two-atom system of uncharged Be and P in free space, lowest electronic state found, head-on collision, vs. center-of-mass energy by scalar-relativistic MP2 (remark: not checked against measurements) => minimum interatomic separation R_min in a collision at 1 eV 1.524 Å, minimum interatomic separation R_min in a collision at 3 eV 1.417 Å, minimum interatomic separation R_min in a collision at 10 eV 1.197 Å, minimum interatomic separation R_min in a collision at 30 eV 0.923 Å, minimum interatomic separation R_min in a collision at 100 eV 0.627 Å, minimum interatomic separation R_min in a collision at 300 eV 0.429 Å
two-atom system of uncharged Pb and Bi in free space, lowest electronic state found, head-on collision, vs. center-of-mass energy by scalar-relativistic LDA (remark: not checked against measurements) => minimum interatomic separation R_min in a collision at 300 eV 1.089 Å, minimum interatomic separation R_min in a collision at 1000 eV 0.828 Å, minimum interatomic separation R_min in a collision at 3000 eV 0.616 Å
an isolated pair of neutral N and Zn atoms, lowest electronic state found, head-on collision, by centre-of-mass energy by scalar-relativistic ωB97M-V (remark: not checked against measurements) => minimum interatomic separation R_min in a collision at 1000 eV 0.3757 Å, minimum interatomic separation R_min in a collision at 3000 eV 0.2321 Å
two-atom system of uncharged C and O in free space, lowest electronic state found, head-on collision, vs. center-of-mass energy by scalar-relativistic MP2 (remark: not checked against measurements) => minimum interatomic separation R_min in a collision at 1000 eV 0.2164 Å, minimum interatomic separation R_min in a collision at 3000 eV 0.1175 Å
two-atom system of uncharged Rb and Hg in free space, lowest electronic state found, head-on collision, vs. center-of-mass energy by scalar-relativistic LDA (remark: not checked against measurements) => minimum interatomic separation R_min in a collision at 1 eV 2.544 Å, minimum interatomic separation R_min in a collision at 3 eV 2.233 Å, minimum interatomic separation R_min in a collision at 10 eV 1.850 Å, minimum interatomic separation R_min in a collision at 30 eV 1.532 Å, minimum interatomic separation R_min in a collision at 100 eV 1.219 Å, minimum interatomic separation R_min in a collision at 300 eV 0.966 Å
two-atom system of uncharged Si and Cu in free space, lowest electronic state found, head-on collision, vs. center-of-mass energy by scalar-relativistic MP2 (remark: not checked against measurements) => minimum interatomic separation R_min in a collision at 1000 eV 0.4616 Å, minimum interatomic separation R_min in a collision at 3000 eV 0.3078 Å
an isolated pair of neutral As and Pd atoms, lowest electronic state found, head-on collision, by centre-of-mass energy by scalar-relativistic Hartree-Fock (remark: not checked against measurements) => minimum interatomic separation R_min in a collision at 1000 eV 0.634 Å, minimum interatomic separation R_min in a collision at 3000 eV 0.4582 Å
an isolated pair of neutral Ag and Tl atoms, lowest electronic state found, head-on collision, by centre-of-mass energy by scalar-relativistic CCSD(T) (remark: not checked against measurements; lacks spin-orbit coupling, which matters here) => minimum interatomic separation R_min in a collision at 1 eV 2.087 Å, minimum interatomic separation R_min in a collision at 3 eV 1.978 Å, minimum interatomic separation R_min in a collision at 10 eV 1.782 Å, minimum interatomic separation R_min in a collision at 30 eV 1.555 Å, minimum interatomic separation R_min in a collision at 100 eV 1.277 Å
an isolated pair of neutral Mn and Re atoms, lowest electronic state found, head-on collision, by centre-of-mass energy by scalar-relativistic PBE0 (remark: not checked against measurements) => minimum interatomic separation R_min in a collision at 300 eV 0.842 Å, minimum interatomic separation R_min in a collision at 1000 eV 0.637 Å, minimum interatomic separation R_min in a collision at 3000 eV 0.4607 Å
two-atom system of uncharged Cd and Ba in free space, lowest electronic state found, head-on collision, vs. center-of-mass energy by scalar-relativistic CCSD(T) (remark: not checked against measurements) => minimum interatomic separation R_min in a collision at 1000 eV 0.736 Å
two-atom system of uncharged Ca and Cr in free space, lowest electronic state found, head-on collision, vs. center-of-mass energy by scalar-relativistic Hartree-Fock (remark: not checked against measurements) => minimum interatomic separation R_min in a collision at 1000 eV 0.490 Å, minimum interatomic separation R_min in a collision at 3000 eV 0.3277 Å
two-atom system of uncharged Mo and Sb in free space, lowest electronic state found, head-on collision, vs. center-of-mass energy by scalar-relativistic MP2 (remark: not checked against measurements) => minimum interatomic separation R_min in a collision at 1 eV 2.053 Å, minimum interatomic separation R_min in a collision at 3 eV 1.945 Å, minimum interatomic separation R_min in a collision at 100 eV 1.222 Å, minimum interatomic separation R_min in a collision at 300 eV 0.953 Å, minimum interatomic separation R_min in a collision at 1000 eV 0.705 Å, minimum interatomic separation R_min in a collision at 3000 eV 0.504 Å
an isolated pair of neutral Br and Rh atoms, lowest electronic state found, head-on collision, by centre-of-mass energy by scalar-relativistic ωB97M-V (remark: not checked against measurements) => minimum interatomic separation R_min in a collision at 1000 eV 0.643 Å, minimum interatomic separation R_min in a collision at 3000 eV 0.4625 Å
two-atom system of uncharged Ca and Ta in free space, lowest electronic state found, head-on collision, vs. center-of-mass energy by scalar-relativistic CCSD(T) (remark: not checked against measurements; lacks spin-orbit coupling, which matters here; less sure, as one determinant describes the pair poorly) => minimum interatomic separation R_min in a collision at 1 eV 2.290 Å
an isolated pair of neutral P and Ir atoms, lowest electronic state found, head-on collision, by centre-of-mass energy by scalar-relativistic Hartree-Fock (remark: not checked against measurements) => minimum interatomic separation R_min in a collision at 1000 eV 0.581 Å, minimum interatomic separation R_min in a collision at 3000 eV 0.4085 Å
homonuclear pair of neutral nitrogen atoms in isolation, lowest electronic state found, head-on collision, vs. center-of-mass energy by scalar-relativistic LDA (remark: not checked against measurements) => minimum interatomic separation R_min in a collision at 1000 eV 0.2182 Å, minimum interatomic separation R_min in a collision at 3000 eV 0.1188 Å
two-atom system of uncharged Ge and Zr in free space, lowest electronic state found, head-on collision, vs. center-of-mass energy by scalar-relativistic CCSD(T) (remark: not checked against measurements) => minimum interatomic separation R_min in a collision at 1 eV 1.880 Å, minimum interatomic separation R_min in a collision at 3 eV 1.790 Å, minimum interatomic separation R_min in a collision at 10 eV 1.611 Å, minimum interatomic separation R_min in a collision at 100 eV 1.096 Å, minimum interatomic separation R_min in a collision at 300 eV 0.842 Å, minimum interatomic separation R_min in a collision at 1000 eV 0.615 Å
two-atom system of uncharged B and Nb in free space, lowest electronic state found, head-on collision, vs. center-of-mass energy by scalar-relativistic PBE0 (remark: not checked against measurements) => minimum interatomic separation R_min in a collision at 1000 eV 0.3774 Å, minimum interatomic separation R_min in a collision at 3000 eV 0.2332 Å
an isolated pair of neutral Ar and Kr atoms, lowest electronic state found, head-on collision, by centre-of-mass energy by scalar-relativistic CCSD(T) (remark: the same calculation in r2SCAN missed its lab check on noble gases' repulsion below 80 eV) => minimum interatomic separation R_min in a collision at 1000 eV 0.537 Å
two-atom system of uncharged Ne and Re in free space, lowest electronic state found, head-on collision, vs. center-of-mass energy by scalar-relativistic r²SCAN (remark: not checked against measurements; lacks spin-orbit coupling, which matters here) => minimum interatomic separation R_min in a collision at 1 eV 2.143 Å, minimum interatomic separation R_min in a collision at 3 eV 1.816 Å, minimum interatomic separation R_min in a collision at 10 eV 1.487 Å, minimum interatomic separation R_min in a collision at 30 eV 1.228 Å, minimum interatomic separation R_min in a collision at 100 eV 0.950 Å
an isolated pair of neutral Nb and Sb atoms, lowest electronic state found, head-on collision, by centre-of-mass energy by scalar-relativistic PBE0 (remark: not checked against measurements) => minimum interatomic separation R_min in a collision at 1000 eV 0.703 Å, minimum interatomic separation R_min in a collision at 3000 eV 0.500 Å
two-atom system of uncharged B and Cu in free space, lowest electronic state found, head-on collision, vs. center-of-mass energy by scalar-relativistic Hartree-Fock (remark: not checked against measurements) => minimum interatomic separation R_min in a collision at 1 eV 1.580 Å, minimum interatomic separation R_min in a collision at 3 eV 1.414 Å, minimum interatomic separation R_min in a collision at 10 eV 1.161 Å, minimum interatomic separation R_min in a collision at 30 eV 0.917 Å, minimum interatomic separation R_min in a collision at 100 eV 0.688 Å, minimum interatomic separation R_min in a collision at 300 eV 0.509 Å
an isolated pair of neutral V and I atoms, lowest electronic state found, head-on collision, by centre-of-mass energy by scalar-relativistic CCSD(T) (remark: not checked against measurements) => minimum interatomic separation R_min in a collision at 1 eV 1.951 Å, minimum interatomic separation R_min in a collision at 3 eV 1.861 Å, minimum interatomic separation R_min in a collision at 10 eV 1.675 Å, minimum interatomic separation R_min in a collision at 30 eV 1.436 Å, minimum interatomic separation R_min in a collision at 100 eV 1.139 Å, minimum interatomic separation R_min in a collision at 300 eV 0.872 Å
two-atom system of uncharged Sc and Ti in free space, lowest electronic state found, head-on collision, vs. center-of-mass energy by scalar-relativistic PBE0 (remark: not checked against measurements) => minimum interatomic separation R_min in a collision at 1 eV 1.701 Å, minimum interatomic separation R_min in a collision at 3 eV 1.587 Å, minimum interatomic separation R_min in a collision at 10 eV 1.402 Å, minimum interatomic separation R_min in a collision at 30 eV 1.189 Å, minimum interatomic separation R_min in a collision at 100 eV 0.925 Å, minimum interatomic separation R_min in a collision at 300 eV 0.703 Å